| Formula | Space group | Case | Functional | Remark | Adsorption energy per Cl atom (against ½ Cl2, negative if bound, without zero-point energy) [eV] |
|---|---|---|---|---|---|
| Al₃Sc intermetallic | #221 | freestanding (110) thin film (t = 0.72 nm), 5 atomic layers thick, Al-terminated top and bottom, top side covered with 4.2 ordered Cl adatoms per nm² | DFT-r2SCAN | not checked against measurements | -2.83 |
| NiAl intermetallic | #221 | freestanding (111) thin film (t = 0.74 nm), 9 atomic layers thick, Al-terminated top and bottom, top side covered with 7.1 ordered Cl adatoms per nm² | PBEsol on rescaled r2SCAN geometries | not checked against measurements | -2.32 |
| cobalt silicide CoSi₂ | #225 | freestanding (111) thin film (t = 1.23 nm), 12 atomic layers, Si termination top and bottom, bulk-truncated d12(Si–Co) = 0.77 Å, ordered Cl adatoms (8.2 nm⁻²) on the top face only | RPBE on rescaled r2SCAN geometries | not checked against measurements | -1.61 |
| Al | #225 | freestanding (111) thin film (t = 1.15 nm), 5 atomic layers thick, top surface covered by an ordered chlorine overlayer at 7.3 atoms nm⁻² | DFT-r2SCAN | not checked against measurements; the adsorbed atoms are so close that they probably repel and overlap | -1.57 |
| RhAl intermetallic | #221 | freestanding (110) thin film (t = 1.05 nm), 5 atomic layers thick, top surface covered by an ordered chlorine overlayer at 8 atoms nm⁻² | DFT-r2SCAN | not checked against measurements; the adsorbed atoms are so close that they probably repel and overlap | -1.83 |
| niobium arsenide NbAs | #109 | freestanding (001) thin film (t = 1.18 nm), 8 atomic planes, different top and bottom terminations (top: Nb), ordered array of 8.3 Cl adatoms per nm² on the upper surface | PBEsol on rescaled r2SCAN geometries | not checked against measurements | -3.32 |
| CuAl₂ intermetallic | #140 | freestanding (110) thin film (t = 0.57 nm), 5-layer slab, Al-terminated on both sides, outermost Al–Al interlayer spacing 1.35 Å before relaxation, ordered Cl adlayer on the top surface at 4.9 atoms/nm² | RPBE on rescaled r2SCAN geometries | not checked against measurements | -2.21 |
| TiSi2 | Fddd | free-standing 0.62 nm thick (010) film, with a the shortest axis and c the longest, 9 atomic layers, both faces Si-terminated and cut 0.72 Å above the next Ti layer, with 4.9 Cl atoms/nm² adsorbed in an ordered layer on the top face | DFT-r2SCAN | not checked against measurements | -2.51 |
| titanium nitride TiN | #225 | freestanding (100) thin film (t = 0.64 nm), 3 atomic layers thick, top surface covered by an ordered chlorine overlayer at 5.6 atoms nm⁻² | PBEsol on rescaled r2SCAN geometries | not checked against measurements | -2.02 |
| Ta | #229 | freestanding (110) thin film (t = 1.17 nm), 5 atomic layers thick, top surface covered by an ordered chlorine overlayer at 6.5 atoms nm⁻² | RPBE on rescaled r2SCAN geometries | not checked against measurements | -2.79 |
| molybdenum silicide MoSi₂ | #139 | freestanding (001) thin film (t = 0.78 nm), 6 atomic layers, Si termination top and bottom, bulk-truncated d12(Si–Mo) = 1.29 Å, ordered Cl adatoms (9.7 nm⁻²) on the top face only | DFT-r2SCAN | not checked against measurements; the adsorbed atoms are so close that they probably repel and overlap | -2.17 |
| MoP | P-6m2 | free-standing 0.8 nm thick (0001) film, 5 atomic layers, both faces Mo-terminated, with 5.5 Cl atoms/nm² adsorbed in an ordered layer on the top face | DFT-r2SCAN | not checked against measurements; the adsorbed atoms are so close that they probably repel and overlap; for the clean film: magnetic here, unlike the bulk, perhaps spuriously | -3.28 |
| RuAl intermetallic | #221 | freestanding (110) thin film (t = 1.05 nm), 5 atomic layers thick, top surface covered by an ordered chlorine overlayer at 7.9 atoms nm⁻² | PBEsol on rescaled r2SCAN geometries | not checked against measurements; the adsorbed atoms are so close that they probably repel and overlap | -1.95 |
| Ru | #194 | freestanding (0001) thin film (t = 0.64 nm), 3 atomic layers thick, top surface covered by an ordered chlorine overlayer at 7.9 atoms nm⁻² | RPBE on rescaled r2SCAN geometries | not checked against measurements; the adsorbed atoms are so close that they probably repel and overlap | -1.23 |
| nickel silicide NiSi | #62 | freestanding (100) thin film (t = 0.77 nm), 12 atomic layers, Si termination top and bottom, bulk-truncated d12(Si–Ni) = 0.87 Å, ordered Cl adatoms (5.4 nm⁻²) on the top face only | RPBE on rescaled r2SCAN geometries | not checked against measurements | -1.85 |
| Rh | #225 | freestanding (110) thin film (t = 1.21 nm), 9 atomic layers thick, top surface covered by an ordered chlorine overlayer at 9.8 atoms nm⁻² | DFT-r2SCAN | not checked against measurements; magnetic here, unlike the bulk, perhaps spuriously; the adsorbed atoms are so close that they probably repel and overlap | -1.59 |